| Crystal | Symmetry | System | Theory | Surface energy [J/m2] |
|---|---|---|---|---|
| monoclinic Ba<sub>12</sub>O<sub>19</sub>V<sub>4</sub>(001) slab | C2/m | top layer half a layer of Ba<sub>2</sub>O, then Ba | r2SCAN | 0.70 |
| SrCu2F8 | I422 | (001) surface, ending in half a plane of Cu over 4 F | r2SCAN | 0.42 |
| monoclinic Nb<sub>7</sub>P<sub>4</sub>(31-3) slab | C2/m | top layer NbP, then P | r2SCAN | 1.97 |
| TiSn4O10 | P-1 | (-112) surface, ending in 5 O over Ti2Sn8O10 | r2SCAN | 1.29 |
| hexagonal Mg<sub>3</sub>Pd<sub>2</sub>RuSn<sub>3</sub>(10-10) slab | P-62m | top layer Mg, then Pd | r2SCAN | 1.10 |
| monoclinic FeO<sub>6</sub>Sr<sub>2</sub>Ta(010) slab | P2<sub>1</sub>/c | top layer half a layer of O, then half a layer of O and Sr<sub>2</sub>FeTaO<sub>2</sub> | r²SCAN+U | 1.40 |
| tetragonal AsBeLi(100) slab | P4/nmm | top layer half a layer of AsBeLi, then AsBeLi | r2SCAN | 0.69 |
| β-MnNi(111) slab | - | top layer half a layer of Ni, then Mn | r2SCAN | 2.28 |
| γ-CuTi(100) slab | - | top layer CuTi, then CuTi | r2SCAN | 2.26 |
| LuBiO2 | R-3m | (10-11) surface, ending in half a plane of Bi over O | r2SCAN | 1.05 |
| tetragonal Au<sub>2</sub>Si<sub>2</sub>Th(001) slab | I4/mmm | top layer half a layer of Au, then Si | r2SCAN | 1.11 |
| monoclinic FGaO<sub>6</sub>P<sub>2</sub>(10-1) slab | C2/c | top layer PO, then GaO<sub>4</sub>F | r2SCAN | 1.01 |
| cubic GePtSr(100) slab | P2<sub>1</sub>3 | top layer Ge, then Sr | r2SCAN | 1.11 |
| L12 NbRu<sub>3</sub>(111) slab | Pm-3m | top layer NbRu<sub>3</sub>, then NbRu<sub>3</sub> | r2SCAN | 2.41 |
| tetragonal B<sub>4</sub>C<sub>3</sub>Ni<sub>4</sub>Y<sub>3</sub>(103) slab | I4/mmm | top layer half a layer of Y, then Y and Ni | r2SCAN | 2.30 |
| LaMgZn2 | Fm-3m | (110) surface, ending in LaMgZn2 over LaMgZn2 | r2SCAN | 1.00 |
| CaPdIn | Pnma | (100) surface, ending in Ca over In | r2SCAN | 0.98 |
| tetragonal Au<sub>4</sub>Cr(121) slab | I4/m | top layer Au4Cr, then Au4Cr | r2SCAN | 1.02 |
| NaBr·2H2O | P21/c | (100) surface, ending in 2 H over Br | r²SCAN+rVV10 | 0.24 |
| monoclinic F<sub>6</sub>InVZn(100) slab | C2 | top layer half a layer of F, then half a layer of F and F | r²SCAN+U | 0.43 |
| monoclinic ClO<sub>3</sub>SmTi(001) slab | C2/m | top layer Cl, then Sm | r2SCAN | 0.35 |
| Mg4P6ON12 | I-43m | (110) surface, ending in half a plane of P over 2 N | r2SCAN | 2.90 |
| monoclinic CrS<sub>4</sub>V<sub>2</sub>(100) slab | C2/m | top layer half a layer of Cr, then S | r2SCAN | 1.04 |
| trigonal BaCaF<sub>6</sub>Mg(10-10) slab | P-31c | top layer Mg (out of CaMg), then 2 F, 2 F, Ca (out of CaMg) and 2 F | r2SCAN | 0.69 |
| triclinic CuO<sub>8</sub>V<sub>3</sub>(010) slab | P-1 | top layer VO, then O | r2SCAN | 0.24 |
| K4SrU3O12 | Im-3m | (100) surface, ending in half a plane of K4O2 over O | r2SCAN | 0.78 |
| orthorhombic C<sub>2</sub>Nb<sub>2</sub>Zr(011) slab | Immm | top layer Nb, then C | r2SCAN | 2.54 |
| orthorhombic As<sub>4</sub>Ca<sub>3</sub>In<sub>2</sub>(100) slab | Pnnm | top layer half a layer of Ca, then In | r²SCAN+rVV10 | 0.71 |
| Zn5Te4Se | P3m1 | (11-20) surface, ending in Zn5Te4Se over Zn5Te4Se | r²SCAN+rVV10 | 0.37 |
| orthorhombic Ba<sub>4</sub>GeS<sub>8</sub>Si(010) slab | Pmc2<sub>1</sub> | top layer Ba, then 2 S | r²SCAN+rVV10 | 0.37 |
| trigonal Ba<sub>5</sub>Cr<sub>5</sub>O<sub>14</sub>(10-10) slab | P-3m1 | top layer O (out of Ba<sub>2</sub>CrO<sub>2</sub>), then Ba<sub>2</sub>CrO (out of Ba<sub>2</sub>CrO<sub>2</sub>) and O | r2SCAN | 0.88 |
| (110)-oriented Ti2KH2F11 surface | #2 | terminated by F (out of 3 F) over H, F, 2 F (out of 3 F) and K | r2SCAN | 0.13 |